Computed values

Task: estimate the r²SCAN result for Al$_4$PAs$_3$ (Amm2).
Answer: hole mass (harmonic mean over directions) 0.287 m_e

Task: estimate the LDA result for LaKGeF$_6$ (P3).
Answer: hole mass (harmonic mean over directions) 2.713 m_e

Q: What does AM05 give for the strontium platinum oxide SrPtO$_3$ (P6$_3$22)?
A: The hole mass (harmonic mean over directions) is 2.159 m_e.

Task: estimate the HLE17 result for K$_4$SSe (R$\bar{3}$m) (remark: doubtful).
Answer: hole mass (harmonic mean over directions) 7.461 m_e

Q: What does r2SCAN+SOC give for Cd4HgSSe4 (R3m)?
A: The hole mass (harmonic mean over directions) is 0.149 m_e.

Task: estimate the LDA result for GaInZnSe$_3$Te (P1).
Answer: hole mass (harmonic mean over directions) 0.239 m_e

Q: What does PBEsol give for In$_2$SiGeO$_6$ (P31m)?
A: The hole mass (harmonic mean over directions) is 0.915 m_e, the shear modulus (Hill average) is 48.41 GPa, the Young's modulus (Hill average) is 127.0 GPa, the highest zone-centre vibration of the computed cell is 832.5 cm⁻¹, the energy of mixing from InGeO3 and InSiO3 in the P-31m structure is -12.19 meV/atom and the Poisson's ratio (Hill average) is 0.312.

Task: estimate the r2SCAN+SOC result for Sr$_3$PBr$_3$ (Pm$\bar{3}$m).
Answer: hole mass (harmonic mean over directions) 0.465 m_e

Q: What does r²SCAN give for Sr3BeN2O (P4/mmm)?
A: The hole mass (harmonic mean over directions) is 0.745 m_e.

Task: estimate the LDA result for AlPS$_4$ (I$\bar{4}$) (remark: doubtful).
Answer: hole mass (harmonic mean over directions) 0.982 m_e

Q: What does r2SCAN+rVV10 give for the magnesium zinc mercury telluride MgZn$_2$Hg$_2$Te$_5$ (Imm2)?
A: The hole mass (harmonic mean over directions) is 0.189 m_e.

Q: What does PBEsol give for Sr3AsBr3 (Pm-3m)?
A: The hole mass (harmonic mean over directions) is 0.334 m_e, the shear modulus (Hill average) is 20.15 GPa, the Young's modulus (Hill average) is 50.11 GPa, the elastic constant C11 is 80.81 GPa and the elastic constant C12 is 8.47 GPa.

Task: estimate the rVV10 result for the tin scandium telluride SnSc$_2$Te$_4$ (R$\bar{3}$m).
Answer: hole mass (harmonic mean over directions) 0.538 m_e

Q: What does r²SCAN give for RhBaAsO$_6$ (P312)?
A: The hole mass (harmonic mean over directions) is 1.538 m_e and the largest spin moment on one atom is 0.970 μB.

Task: estimate the HSE06 result for LiNa$_2$I$_3$Br$_6$ (C2/m).
Answer: hole mass (harmonic mean over directions) 1.443 m_e and highest zone-centre vibration of the computed cell 207.4 cm⁻¹

Q: What does HSE06 give for TiRb$_2$Br$_4$I$_2$ (C2/m) (remark: doubtful)?
A: The hole mass (harmonic mean over directions) is 1.954 m_e.